Simulation summary

[DFT (PBEsol)] Ta5NbN6 (P-6, No. 174): intrinsic resistivity at 300 K = 13.0 μΩ-cm
[DFT (PBEsol)] LuTiAl6 (P4/mmm): intrinsic resistivity at 300 K = 11.0 μΩ-cm